When CHf<sub>2</sub>O<sub>5</sub>Zr<sub>4</sub> (P3m1) is calculated with SevenNet-0 (machine-learned potential), the formation energy is -2.1 eV per atom.
When I<sub>2</sub>P<sub>2</sub>SiTi (Pm) is calculated with DFT (LDA) (remark: doubtful: it includes the strain energy of another functional's geometry), the formation energy is -0.5 eV per atom.
Experiment gives InSb (zincblende, F-43m) a formation enthalpy of -30.5 kJ/mol, or -0.158 eV/atom (300 K). We ran SCAN on InSb (P4/mmm) (started as P4/mmm) (remark: doubtful: it includes the strain energy of another functional's geometry) and found that its formation energy is 0.1 eV per atom.
We ran DFT-r2SCAN on K<sub>2</sub>NbO<sub>6</sub>Ta (P4mm) (remark: doubtful: it includes the strain energy of another functional's geometry) and found that its formation energy is -2.8 eV per atom.
When O<sub>4</sub>PbRu (Cmmm) is calculated with DFT-r2SCAN (remark: doubtful: it includes the strain energy of another functional's geometry), the formation energy is -1.1 eV per atom.
When monoclinic ordered GeS0.25Se0.25Te0.5 (Pm) is calculated with DFT-PBEsol, the formation energy is -0.2 eV per atom.
When SiSn (Fm-3m) is calculated with revTPSS (remark: doubtful: it includes the strain energy of another functional's geometry), the formation energy is 0.3 eV per atom.
We ran SCAN on Hg<sub>3</sub>MgS<sub>2</sub>Se<sub>2</sub> (P3m1) (remark: doubtful: it includes the strain energy of another functional's geometry) and found that its formation energy is -0.5 eV per atom.
We ran PET-OMat-S (machine-learned potential) on Al<sub>2</sub>Ba<sub>3</sub>C<sub>2</sub>Hf<sub>3</sub> (P-4m2) and found that its formation energy is 0.3 eV per atom.
When AsLi<sub>6</sub>P (P-6m2) is calculated with DFT-PBE, the formation energy is -0.7 eV per atom.
We ran RPBE on Ga<sub>5</sub>Y (P6/mmm) (remark: doubtful: it includes the strain energy of another functional's geometry) and found that its formation energy is -0.2 eV per atom.
We ran PET-OMat-S (machine-learned potential) on CrFeP<sub>2</sub>Pd<sub>2</sub> (P-62m) and found that its formation energy is -0.3 eV per atom.
When CoFe<sub>2</sub>Mn (R3m) is calculated with PET-OMat-S (machine-learned potential), the formation energy is 0.1 eV per atom.
We ran DFT-PBE on MoO<sub>9</sub>W<sub>2</sub> (Cmmm) and found that its formation energy is -2.1 eV per atom.
When SnTaSe4 (P-3m1) is calculated with PBE+D3(BJ), the formation energy is -0.4 eV per atom.
When Er2Co3CrGe4 (P-4m2) is calculated with DFT-PBE, the formation energy is -0.5 eV per atom.
When HfO2 (hafnia) is measured, the formation enthalpy is -1113 kJ/mol (298.15 K). When anatase HfO<sub>2</sub> is calculated with SCAN, the formation energy is -3.9 eV per atom.
We ran DFT-PBE on Zn<sub>3</sub>Zr (Pm-3m) and found that its formation energy is -0.3 eV per atom.
We ran rev-vdW-DF2 on Sc<sub>2</sub>SnTe<sub>4</sub> (R-3m) (remark: doubtful: it includes the strain energy of another functional's geometry) and found that its formation energy is -0.9 eV per atom.
When CdO<sub>2</sub>Sn (P4/nmm) is calculated with DFT (LDA), the formation energy is -1.1 eV per atom.
We ran TPSS on LaO<sub>3</sub>Y (P3m1) (remark: doubtful: it includes the strain energy of another functional's geometry) and found that its formation energy is -3.5 eV per atom.
When Nb2W (Fmmm) is calculated with MACE-MPA-0 (machine-learned potential), the formation energy is 0.0 eV per atom.
In experiments on CNb (Fm-3m), the formation enthalpy is -33.4 kcal/mol, or -0.724 eV/atom (298 K). We ran DFT-PBEsol on rock-salt CNb (Fm-3m) and found that its formation energy is -0.6 eV per atom.
We ran MACE-MPA-0 (machine-learned potential) on CaSrNb2O6 (P4/mmm) and found that its formation energy is -2.9 eV per atom.